[r2SCAN meta-GGA] Ca2Ni2Si in Immm: reflectance (450 nm) = 50 %, reflectance (550 nm) = 54 %, reflectance (633 nm) = 57 %, reflectance (650 nm) = 57 %
[r2SCAN meta-GGA] Y2MnIr4Ge3 in P-4m2, #115: mean Bader basin volume (Y) = 15.0 Å³, mean Bader basin volume (Mn) = 11.8 Å³, mean Bader basin volume (Ir) = 22.8 Å³, mean Bader basin volume (Ge) = 14.6 Å³